Computed values

When tin-doped tetragonal-phase Hf0.5Zr0.5O2 (P42/nmc), doping level 18.8% of cation sites (stress-free, one quasi-random Hf13Zr13Sn6O64 cell) is calculated with r2SCAN+rVV10, the mean Bader net atomic charge on tin is 2.59 e, the mean Bader net atomic charge on hafnium is 2.74 e, the mean Bader net atomic charge on zirconium is 2.70 e and the mean Bader net atomic charge on oxygen is -1.35 e.
We ran r2SCAN+rVV10 on the P21/c monoclinic phase of HfO2 with Sn dopants occupying 37.5% of cation sites (stress-free, one quasi-random Hf20Sn12O64 cell) (remark: the monoclinic phase is strongly distorted) and found that its mean Bader net atomic charge on tin is 2.60 e, its mean Bader net atomic charge on hafnium is 2.73 e and its mean Bader net atomic charge on oxygen is -1.34 e.